First-principles data

We ran LDA on NaLi3Sr2S4 (space group Cm) and found that its calculated minimum vertical band gap is 3.279 eV.

We ran HSE06 on Au2AgZn (space group P4/mmm) and found that its heat of formation is -0.2 eV/atom.

When Ti6AlGaC2 (space group Fm-3m) is calculated with r²SCAN+rVV10 (remark: doubtful: it includes the strain energy of another functional's geometry), the mixing energy relative to Ti3AlC and Ti3GaC in the Pm-3m structure is 0.623 meV atom⁻¹.

We ran PBEsol on Cd2Nb2S7 (space group C2/m) and found that its hole effective mass (harmonic mean over directions) is 0.674 m_0, its Hill-averaged shear modulus GH is 8.55 GPa, its Young's modulus (Voigt–Reuss–Hill average) is 23.20 GPa, its maximum phonon frequency at Γ (simulation cell) is 428.2 cm⁻¹, its VRH Poisson's ratio is 0.357 and its longitudinal sound speed in the polycrystalline material is 3.216 km s⁻¹.